ScGaGeSiO7 (P1, #1) by rSCAN (remark: doubtful: it includes the strain energy of another functional's geometry) => mixing energy relative to Sc2GeSiO7 and Ga2GeSiO7 in the Cm structure 4.710 meV per atom